Calculated properties

Task: estimate the r2SCAN result for Cs2CuO2 [Imma].
Answer: density 5.53 g/cm³, energy above competing phases 166 meV/atom and cohesive energy 3.19 eV/atom

Q: What does r2SCAN give for YZrTaO6 [Pc] (spin-unpolarized)?
A: The density is 6.88 g/cm³ and the cohesive energy is 7.44 eV/atom.

Q: What does PBE give for Li2CrCl4 [Cmmm]?
A: The density is 2.39 g/cm³, the energy above competing phases is 62 meV/atom and the cohesive energy is 3.33 eV/atom.

Q: What does r2SCAN+rVV10 give for CaSb2F12 [R-3]?
A: The density is 4.02 g/cm³, the energy above competing phases is 7 meV/atom and the cohesive energy is 4.10 eV/atom.

Task: estimate the r2SCAN result for Y4B3C4 [P-1] (spin-unpolarized).
Answer: density 4.74 g/cm³, cohesive energy 6.56 eV/atom and states at Fermi level 0.17 per eV per atom

Q: What does r2SCAN+rVV10 give for Hf3Zr2CoSb3 [P63/mcm]?
A: The density is 10.50 g/cm³, the cohesive energy is 5.68 eV/atom and the states at Fermi level is 0.545 per eV per atom.

Q: What does r2SCAN give for Mn2Os2Al [I4/mmm]?
A: The density is 12.72 g/cm³, the cohesive energy is 5.49 eV/atom and the states at Fermi level is 0.415 per eV per atom.

Task: estimate the r2SCAN result for Gd3UN4 [I4/mmm].
Answer: density 10.50 g/cm³, energy above competing phases 23 meV/atom, cohesive energy 6.31 eV/atom and states at Fermi level 0.41 per eV per atom

Task: estimate the r2SCAN result for ScZrAl2 [P4/mmm].
Answer: density 4.11 g/cm³, energy above competing phases 52 meV/atom, cohesive energy 4.68 eV/atom and states at Fermi level 0.71 per eV per atom

Task: estimate the r2SCAN result for Ba5Sn3 [I4/mcm].
Answer: density 4.90 g/cm³, energy above competing phases 16 meV/atom, cohesive energy 3.27 eV/atom and states at Fermi level 0.21 per eV per atom

Task: estimate the r2SCAN result for CaMg2N2 [P-3m1].
Answer: density 2.97 g/cm³, energy above competing phases -48 meV/atom and cohesive energy 4.00 eV/atom

Task: estimate the PBE result for Re3S2I2Br3 [I4].
Answer: density 5.06 g/cm³, energy above competing phases 6 meV/atom and cohesive energy 4.09 eV/atom

Q: What does r2SCAN give for Ag(BF4)F [P4/n]?
A: The density is 4.01 g/cm³, the energy above competing phases is -43 meV/atom and the cohesive energy is 4.25 eV/atom.

Task: estimate the r2SCAN+rVV10 result for H2BAsO5 [P1].
Answer: density 2.96 g/cm³ and cohesive energy 4.69 eV/atom

Task: estimate the PBE result for spinel NiFeAlO4 [Imma].
Answer: density 4.90 g/cm³, energy above competing phases 14 meV/atom and cohesive energy 5.40 eV/atom
When NiFeAlO4 (spinel, Fd-3m) is measured, the density is 5 g/cm³ (X-ray).

Task: estimate the PBE result for GeNb3S6 [P63/mcm].
Answer: density 4.50 g/cm³, energy above competing phases -46 meV/atom, cohesive energy 5.33 eV/atom and states at Fermi level 0.31 per eV per atom
Experimentally, GeNb3S6 (2H-NbS2 superstructure, hexagonal) has a density of 4.64 g/cm³ (calculated from lattice parameters, X-ray).